DFT results

With r²SCAN+rVV10, we obtain for Na2SrI4 (Imma) an energy above the convex hull of 40 meV/atom, a cohesive energy E_c of 3.07 eV/atom, a D_calc of 3.64 g/cc and a spin-orbit-corrected formation energy per atom of -1.618 eV/atom.

With r2SCAN, we obtain for the lanthanum manganese iron silicide LaMnFeSi2 (I-4m2) a PDOS(E_F) of lanthanum 5d orbitals per eV per atom of La of 0.19, a PDOS(E_F) of lanthanum 4f orbitals per eV per atom of La of 0.032, a PDOS(E_F) of manganese 3d orbitals per eV per atom of Mn of 0.21, a PDOS(E_F) of iron 3d orbitals per eV per atom of Fe of 0.31 and a PDOS(E_F) of silicon 3p orbitals per eV per atom of Si of 0.083.

Calculations on the calcium rhodium oxide CaRh3O6 (P2_1/m) with r2SCAN yield a per-atom electron population of the occupied Rh(4d) states of 7.2, an occupied Rh 4d band center relative to the valence band maximum of -2.88 eV, a per-atom electron population of the occupied O(2p) states of 4.9 and an occupied O 2p band center relative to the valence band maximum of -4.45 eV.

With r2SCAN, we obtain for ScMn3Ni8 intermetallic (P3m1) a plasma frequency of 3.19 eV, a v_F,rms of 2.15 ×10⁵ m/s, a bulk resistivity × electron mean free path of 15.0 ×10⁻¹⁶ Ω m², a lowest plasma frequency ω_p of 2.73 eV, a plasma frequency along the direction where it is highest of 3.40 eV and a product of resistivity and electron mean free path along the most favourable axis of 14.3 ×10⁻¹⁶ Ω m².

Calculations on Sc2NH2 (P-3m1) with r2SCAN yield a mean Bader basin volume V_Bader of Sc of 9.6 Å3, a mean Bader basin volume V_Bader of N of 14.5 Å3 and a mean Bader basin volume V_Bader of H of 7.7 Å3.

Calculations on Ca7Tl3N2 (Cmmm) with r2SCAN yield a PDOS(E_F) of calcium 3d orbitals per eV per atom of Ca of 0.26, a PDOS(E_F) of thallium 6s orbitals per eV per atom of Tl of 0.018, a PDOS(E_F) of thallium 6p orbitals per eV per atom of Tl of 0.91 and a PDOS(E_F) of nitrogen 2p orbitals per eV per atom of N of 0.082.

Calculations on the scandium titanium nitride ScTiN (Pnma) with r2SCAN yield an elastic stiffness C44 of 22.7 GPa, an elastic stiffness C55 of 5.3 GPa and an elastic stiffness C66 of 112 GPa.

With r2SCAN, we obtain for TaNi5 intermetallic (Cmmm) a G-modulus of 98.3 GPa, a Young modulus of 259 GPa, a Poisson's ratio σ of 0.32, a D_calc of 11.4 g/cc, a bulk modulus (K) of 234 GPa and a universal elastic anisotropy (A_U) of 0.63.